Calculated properties

compound	space group	theory	remark	result	lab value
α-scandium	-	optB88-vdW	-	longitudinal sound velocity 5.68 km/s; shear wave velocity 3.25 km/s; θD 373 K	longitudinal speed of sound = 5.57 km/s, transverse speed of sound = 3.07 km/s, Debye temperature = 360 K (hcp)
wolframite nickel(II) tungstate	-	PBEsol	-	εs 21	static permittivity = 19.7 (298 K, epsilon33 component, 5-500 kHz)
As2In2Sr	P63/mmc	B3LYP	-	single-crystal elastic constant C33 85.6 GPa; single-crystal elastic constant C44 28.3 GPa; single-crystal elastic constant C66 32.0 GPa	-
perovskite KCuF3	I4/mcm	PBE+D3	the highest of several in any direction	wavenumber of the LO mode at the zone centre 477 cm-1	-